We ran SCAN on W₄Ag (space group I4/mmm) and found that its density of electronic states g(E) within roughly 0.2 eV on either side of the Fermi level is 0.827 states/eV per atom.
When Ti2TaNbRu4 (space group Pmmm) is calculated with DFT (PBE), the density of electronic states g(E) within roughly 0.2 eV on either side of the Fermi level is 0.799 states/eV per atom, the G_VRH is 79.26 GPa and the Hill-averaged Young's modulus is 213.1 GPa.
Measurements on unstrained MnBi (low-temperature phase, NiAs type, P63/mmc) find an ordered moment of 4 μB (for Mn, 10 K, neutron diffraction). When manganese bismuthide (MnBi) (space group P6₃/mmc) (+2.4% (0001) biaxial strain, out-of-plane dimension fixed) is calculated with DFT (PBEsol), the density of electronic states g(E) within roughly 0.2 eV on either side of the Fermi level is 0.477 states/eV per atom, the mean Fermi speed is 5.412 10⁵ m/s, the spin polarization around the Fermi energy is 6.83 %, the maximum local spin moment is 3.365 μ_B and the ⟨σ∥⟩ (tension positive) is 3.325 GPa.
We ran SCAN on silver cobaltite (AgCoO₂) (space group P4/mmm) (remark: not the ground state) and found that its density of electronic states g(E) within roughly 0.2 eV on either side of the Fermi level is 0.372 states/eV per atom, its mean Fermi speed is 5.022 10⁵ m/s, its spin polarization around the Fermi energy is -22.49 % and its maximum local spin moment is 2.693 μ_B.
We ran DFT (PBE) on Nb₂Si₃C₅ (space group R3m) (+1% [0001] uniaxial strain) and found that its density of electronic states g(E) within roughly 0.2 eV on either side of the Fermi level is 0.397 states/eV per atom.
When beryllium (Be) (space group P6₃/mmc) (at 4 GPa) is calculated with RPBE, the density of electronic states g(E) within roughly 0.2 eV on either side of the Fermi level is 0.047 states/eV per atom.
We ran DFT-LDA on 2H-tantalum disulphide and found that its density of electronic states g(E) within roughly 0.2 eV on either side of the Fermi level is 0.754 states/eV per atom.
We ran DFT (PBE) on CuCdSn₂O₆ (space group R3) and found that its density of electronic states g(E) within roughly 0.2 eV on either side of the Fermi level is 0.363 states/eV per atom, its spin polarization around the Fermi energy is -99.89 % and its maximum local spin moment is 0.616 μ_B.
When MoReS₄ (space group P6̄m2) is calculated with DFT-LDA, the density of electronic states g(E) within roughly 0.2 eV on either side of the Fermi level is 0.613 states/eV per atom and the maximum local spin moment is 0.000 μ_B.
When ordered Cs₀.₇₅Rb₀.₂₅ (space group Fm3̄m) (under biaxial strain of -2% in the (111) plane) is calculated with PW91, the density of electronic states g(E) within roughly 0.2 eV on either side of the Fermi level is 0.759 states/eV per atom and the mean Fermi speed is 5.582 10⁵ m/s.
When Cs2MnFeS4 (space group Imm2) (-3% biaxial strain in the (001) plane, other dimensions held) is calculated with DFT (PBE) (remark: not the ground state; doubtful), the density of electronic states g(E) within roughly 0.2 eV on either side of the Fermi level is 0.315 states/eV per atom and the spin polarization around the Fermi energy is 8.61 %.
We ran r2SCAN meta-GGA on TaHfSi (space group P3₂12) and found that its density of electronic states g(E) within roughly 0.2 eV on either side of the Fermi level is 0.613 states/eV per atom.
When ordered Sn₀.₃₇₅Si₀.₁₂₅Ge₀.₅ (space group Amm2) (+1.6% [001] uniaxial strain) is calculated with r2SCAN meta-GGA (remark: doubtful: the k-mesh, or the interpolation on it, may be too coarse), the density of electronic states g(E) within roughly 0.2 eV on either side of the Fermi level is 0.062 states/eV per atom.
We ran DFT (PBE) on ordered NiSi₀.₂₅Ge₀.₇₅ (space group Pm) and found that its density of electronic states g(E) within roughly 0.2 eV on either side of the Fermi level is 0.318 states/eV per atom.
When TiMoIr₃Co₃ (space group P4̄m2) is calculated with DFT (PBEsol), the density of electronic states g(E) within roughly 0.2 eV on either side of the Fermi level is 0.680 states/eV per atom.
We ran DFT (PBE) on Ag₃In₄Sb (space group Pm) and found that its density of electronic states g(E) within roughly 0.2 eV on either side of the Fermi level is 0.361 states/eV per atom.
We ran r2SCAN meta-GGA on Fe₂PtPd (space group P4/mmm) and found that its density of electronic states g(E) within roughly 0.2 eV on either side of the Fermi level is 0.607 states/eV per atom, its mean Fermi speed is 5.205 10⁵ m/s, its spin polarization around the Fermi energy is -56.20 % and its maximum local spin moment is 3.217 μ_B.
When CoNi3Si4 (space group R3) (on the lattice of PtNi3Si4) is calculated with DFT (PBE), the density of electronic states g(E) within roughly 0.2 eV on either side of the Fermi level is 0.447 states/eV per atom.
We ran DFT-LDA on Ga₃N₂As (space group P3m1) (under biaxial strain of -0.5% in the (0001) plane) and found that its density of electronic states g(E) within roughly 0.2 eV on either side of the Fermi level is 0.115 states/eV per atom.
We ran DFT (PBE) on MgSnP₂C₂ (space group Pmm2) and found that its density of electronic states g(E) within roughly 0.2 eV on either side of the Fermi level is 0.320 states/eV per atom.
We ran DFT (PBEsol) on GdFe₅ (space group P6/mmm) and found that its density of electronic states g(E) within roughly 0.2 eV on either side of the Fermi level is 0.935 states/eV per atom and its spin polarization around the Fermi energy is 2.89 %.
We ran DFT (PBE) on TiNbMo₂N₄ (space group Cm) and found that its density of electronic states g(E) within roughly 0.2 eV on either side of the Fermi level is 0.473 states/eV per atom.
When HfPtSi2 (space group Pmc21) is calculated with r2SCAN meta-GGA, the density of electronic states g(E) within roughly 0.2 eV on either side of the Fermi level is 0.441 states/eV per atom.
When CuWO₃ (space group Pm3̄m) is calculated with DFT (PBEsol), the density of electronic states g(E) within roughly 0.2 eV on either side of the Fermi level is 0.230 states/eV per atom, the G_VRH is 41.65 GPa, the Hill-averaged Young's modulus is 118.2 GPa, the second-order elastic constant C11 is 495.2 GPa, the second-order elastic constant C12 is 115.7 GPa and the second-order elastic constant C44 is 3.29 GPa.
When Fe3Ni (space group Pm-3m) is calculated with DFT (PBEsol) (remark: doubtful), the density of electronic states g(E) within roughly 0.2 eV on either side of the Fermi level is 1.783 states/eV per atom and the mean Fermi speed is 2.742 10⁵ m/s.
We ran optB88-vdW on Ta₂NbAl₆ (space group C222) and found that its density of electronic states g(E) within roughly 0.2 eV on either side of the Fermi level is 0.738 states/eV per atom.
When Li₃TlTe₃ (space group Pm3̄m) is calculated with DFT (PBEsol), the density of electronic states g(E) within roughly 0.2 eV on either side of the Fermi level is 0.441 states/eV per atom.
We ran r2SCAN meta-GGA on CaPt₅ (space group P6/mmm) (under biaxial strain of +2% in the (112̄0) plane) and found that its density of electronic states g(E) within roughly 0.2 eV on either side of the Fermi level is 0.574 states/eV per atom.
When MnCoAl₂ (space group P4/mmm) is calculated with PW91, the density of electronic states g(E) within roughly 0.2 eV on either side of the Fermi level is 0.438 states/eV per atom, the mean Fermi speed is 4.059 10⁵ m/s, the spin polarization around the Fermi energy is -5.71 % and the maximum local spin moment is 2.248 μ_B.
We ran DFT (PBE) on molybdenum monophosphide (MoP) (space group P6₃/mmc) (NiAs-type before relaxation) and found that its density of electronic states g(E) within roughly 0.2 eV on either side of the Fermi level is 0.443 states/eV per atom, its mean Fermi speed is 5.732 10⁵ m/s and its E − E(WC-type) is 54.92 meV atom⁻¹.
We ran rSCAN on cobalt monoboride (CoB) (space group Pnma) (remark: doubtful) and found that its density of electronic states g(E) within roughly 0.2 eV on either side of the Fermi level is 0.202 states/eV per atom.
We ran DFT (PBE) on ScTiC₂ (space group R3̄m) (-1% [0001] uniaxial strain) and found that its density of electronic states g(E) within roughly 0.2 eV on either side of the Fermi level is 0.452 states/eV per atom, its mean Fermi speed is 5.520 10⁵ m/s, its energy difference ΔE with respect to the unstrained lattice is 0.922 meV atom⁻¹ and its uniaxial stress σ (positive in tension) is -2.522 GPa.